{"compound": "Ir(EtCp)(COD)/HCOOH thermal ALD process for Ir on Ir(111)", "system": "doses: 10 Pa for 2 s then 100 Pa for 10 s, with 5 s purges, cod: 1,5-cyclooctadiene", "method": "a mean-field microkinetic model on rev-vdW-DF2 (worse than guessing on published processes)", "remark": "this model missed its lab check; the model has no sink for the precursor's carbon, so any that stays limits growth; self-limited growth, with solid C favoured", "net GPC (Ir, 400 °C) [atoms/nm²]": 0.65}
{"compound": "thermal ALD of IrSi on Si-terminated IrSi(011) (axes b < a < c) from Ir(C2H4)2Cp, then SiHCl3, then H2", "system": "doses: 10 Pa for 2 s then 100 Pa for 10 s then 100 Pa for 10 s, with 5 s purges", "method": "a mean-field microkinetic model on optB88-vdW//rev-vdW-DF2 (worse than guessing on published processes)", "remark": "this model missed its lab check; growth from the precursor alone may be false; the model has no sink for the precursor's carbon, so any that stays limits growth; no growth of IrSi, with solid C favoured; that may be false, as this functional puts deposition too far uphill", "net GPC (Ir, 100 °C) [atoms/nm²]": 0.00, "net GPC (Si, 100 °C) [atoms/nm²]": 0.00}